Q: What does r²SCAN+rVV10 with HSE06 band edges give for C at an interstitial site in 2H-molybdenum diselenide (remark: a lower state may be missing)?
A: The transition level above valence band (0/-1) is 0.78 eV and the transition level below conduction band (0/-1) is 0.62 eV.

Q: What does r²SCAN with HSE06 band edges give for Fe on Ga's site in wurtzite GaN [P63mc] (remark: less sure for a partly filled d or f shell; the host's gap may be too narrow; this method missed its lab check)?
A: The transition level above valence band (+1/0) is 0.54 eV, the transition level below conduction band (+1/0) is 2.68 eV, the transition level above valence band (0/-1) is 3.04 eV and the transition level below conduction band (0/-1) is 0.17 eV.
Measurements on GaN (P63mc) find a defect level below the conduction band of 0.5 eV (for Fe, acceptor-like trap, approximate). Measurements on GaN (wurtzite, P63mc) find a defect level below the conduction band of 0.7 eV (for Fe, deep acceptor).

Q: What does G₀W₀@r²SCAN + r²SCAN relaxation energies give for C substituting for Cd in zinc-blende cadmium(II) sulfide (remark: not converged with the cell's size; not checked against measurements)?
A: The transition level above valence band (+2/+1) is 1.34 eV and the transition level above valence band (+1/0) is 1.72 eV.

Q: What does r²SCAN with HSE06 band edges give for N at an interstitial site in ferroelectric orthorhombic zirconium oxide (remark: a lower state may be missing; the host's gap may be too narrow)?
A: The transition level above valence band (+3/+1) is 1.43 eV, the transition level below conduction band (+3/+1) is 4.07 eV, the transition level above valence band (+1/0) is 2.08 eV, the transition level below conduction band (+1/0) is 3.42 eV, the transition level above valence band (0/-1) is 2.73 eV and the transition level below conduction band (0/-1) is 2.77 eV.

Q: What does HSE06 + a hydrogenic model with r²SCAN's band mass give for Si at an interstitial site in zinc-blende indium(III) antimonide (remark: an unsure finite-size correction; a lower state may be missing; spin-orbit coupling matters here, and is left out; this method missed its lab check)?
A: The transition level above valence band (+2/+1) is 0.36 eV, the transition level below conduction band (+2/+1) is 0.00 eV, the transition level above valence band (+1/0) is 0.36 eV and the transition level below conduction band (+1/0) is 0.00 eV.

Task: estimate the HSE06 result for In on Si's site in Si2CN4 [Aea2] (remark: the host's gap may be too narrow; not checked against measurements).
Answer: transition level above valence band (0/-1) 0.67 eV and transition level below conduction band (0/-1) 5.14 eV

Task: estimate the r²SCAN with HSE06 band edges result for Ta substituting for Hf in ferroelectric orthorhombic hafnium dioxide (remark: spin-orbit coupling matters here, and is left out; less sure for a partly filled d or f shell; the host's gap may be too narrow; this method missed its lab check).
Answer: transition level above valence band (+1/0) 4.61 eV, transition level below conduction band (+1/0) 1.47 eV, transition level above valence band (0/-1) 4.95 eV, transition level below conduction band (0/-1) 1.14 eV, transition level above valence band (-1/-3) 5.21 eV and transition level below conduction band (-1/-3) 0.87 eV

Task: estimate the DD-r²SCAN result for a complex of Si substituting for Al and an O vacancy in θ-aluminium oxide (energetically preferred configuration in each charge state) (remark: not checked against measurements).
Answer: transition level above valence band (0/-1) 7.51 eV, pressure coefficient of the transition level's height above the valence band (0/-1) 16 meV/GPa and pressure coefficient of the transition level's depth below the conduction band (0/-1) 29 meV/GPa

Task: estimate the r²SCAN result for Bi substituting for La in hexagonal lanthanum(III) oxide (energetically preferred configuration in each charge state) (remark: not checked against measurements).
Answer: transition level above valence band (+2/0) 0.67 eV, pressure coefficient of the transition level's height above the valence band (+2/0) -16 meV/GPa and pressure coefficient of the transition level's depth below the conduction band (+2/0) 18 meV/GPa

Q: What does HSE06 give for Hf-substitutional Ru in freestanding ML 1T-HfS2 (remark: such values missed their lab check)?
A: The transition level above valence band (0/-1) is 0.92 eV, the transition level below conduction band (0/-1) is 1.26 eV, the transition level relative to the vacuum level (0/-1) is -6.14 eV, the transition level above valence band (-1/-2) is 1.90 eV, the transition level below conduction band (-1/-2) is 0.28 eV and the transition level relative to the vacuum level (-1/-2) is -5.16 eV.

Task: estimate the rev-vdW-DF2 result for S-substitutional N in freestanding ML 1T-ZrS2 (remark: depends on the cell's size; one charge is never the lowest in HSE06 (negative U); such values missed their lab check).
Answer: transition level above valence band (+1/0) -0.56 eV, transition level below conduction band (+1/0) 1.70 eV and transition level relative to the vacuum level (+1/0) -7.16 eV

Task: estimate the r²SCAN+rVV10 result for a vacancy of P in free-standing monolayer phosphorene (remark: such values missed their lab check).
Answer: transition level above valence band (0/-1) 0.78 eV, transition level below conduction band (0/-1) 0.26 eV and transition level relative to the vacuum level (0/-1) -4.42 eV

Q: What does r²SCAN give for an additional Ir atom in F-doped silica glass (SiOF) with 7% F (mean of per-cell minimum-energy sites) (remark: not checked against measurements; the glass is a bond-switching model)?
A: The transition level above valence band (+2/+1) is 1.35 eV, the transition level above valence band (+1/0) is 2.34 eV and the transition level above valence band (0/-1) is 4.36 eV.

Task: estimate the HSE06 result for a complex of B at a substitutional site and a C vacancy in diamond (carbon) (energetically preferred configuration in each charge state).
Answer: transition level above valence band (+1/0) 0.84 eV, pressure coefficient of the transition level's height above the valence band (+1/0) 0 meV/GPa and pressure coefficient of the transition level's depth below the conduction band (+1/0) 6 meV/GPa

Q: What does HISS give for O substituting for N in beta-silicon nitride (3-fold Si-coordinated N site, mean distance 1.73 Å, total magnetic moment 1 μB for q = 0 and 0 μB for q = -1) (remark: one charge is never the lowest (negative U); this method missed its lab check)?
A: The transition level above valence band (0/-1) is 4.44 eV and the transition level below conduction band (0/-1) is 2.19 eV.

Q: What does r²SCAN give for the N-for-O substitution in amorphous In-Zn oxide with 2 In to every 1 Zn (O site originally coordinated by four In atoms at 2.10, 2.18, 2.26 and 2.26 Å) (remark: a learned potential made the glass; not checked against measurements, and a related check on crystals missed; one site in one model)?
A: The transition level above valence band (+1/-1) is 0.96 eV.

Task: estimate the HSE06 result for Re substituting for Si in alpha-quartz silicon dioxide [P3_221] (energetically preferred configuration in each charge state) (remark: not checked against measurements).
Answer: transition level above valence band (+2/+1) 1.55 eV, pressure coefficient of the transition level's height above the valence band (+2/+1) 36 meV/GPa and pressure coefficient of the transition level's depth below the conduction band (+2/+1) 69 meV/GPa

Q: What does G₀W₀@r²SCAN + r²SCAN relaxation energies give for B at an interstitial site in rhombohedral yttrium oxyfluoride [R-3m] (remark: a lower state may be missing; an unsure finite-size correction; the host's gap may be too narrow; not converged with the cell's size; not checked against measurements)?
A: The transition level above valence band (+3/+1) is 4.81 eV.

Q: What does DD-RSH-CAM give for As substituting for Pb in ordered PbZr0.5Ti0.5O3 [R3m] (Wyckoff 3a site, 9-fold coordinated by O, mean neighbour distance 2.77 Å) (remark: this method missed its lab check)?
A: The transition level above valence band (+3/+1) is 0.84 eV, the transition level below conduction band (+3/+1) is 3.54 eV, the transition level above valence band (+1/0) is 3.24 eV and the transition level below conduction band (+1/0) is 1.14 eV.

Q: What does dielectric-dependent range-separated hybrid r²SCAN give for Sn vacancy (V_Sn) in an unsupported SnO monolayer (remark: such values missed their lab check)?
A: The transition level above valence band (-1/-2) is 2.86 eV, the transition level below conduction band (-1/-2) is 2.76 eV and the transition level relative to the vacuum level (-1/-2) is -4.19 eV.

Task: estimate the HSE06 result for a vacancy of Zn next to interstitial H in InGaZnO4 [P2/m] (with its cations ordered, net spin 1 μB at charge 0 and 0 μB at charge -1) (remark: one charge is never the lowest (negative U)).
Answer: transition level above valence band (0/-1) 0.76 eV and transition level below conduction band (0/-1) 2.26 eV

Task: estimate the HSE06 result for SH on Te's site in free-standing monolayer 2H-MoTe2 (remark: the defect holds the carrier little better than the perfect sheet does; such values missed their lab check).
Answer: transition level above valence band (-1/-2) 1.91 eV, transition level below conduction band (-1/-2) -0.34 eV and transition level relative to the vacuum level (-1/-2) -3.30 eV

Task: estimate the DD-RSH-CAM result for La substituting for Ta in B-tantalum(V) oxide (remark: less sure for a partly filled d or f shell).
Answer: transition level above valence band (+2/0) 1.92 eV, transition level below conduction band (+2/0) 3.74 eV, transition level above valence band (0/-2) 2.34 eV and transition level below conduction band (0/-2) 3.31 eV

Q: What does r²SCAN+rVV10 with HSE06 band edges give for Cl substituting for Se in cristobalite-like germanium diselenide [I-42d] (remark: a charge may not be stable; this method missed its lab check)?
A: The transition level above valence band (+1/0) is 1.26 eV, the transition level below conduction band (+1/0) is 1.12 eV, the transition level above valence band (0/-1) is 1.33 eV and the transition level below conduction band (0/-1) is 1.04 eV.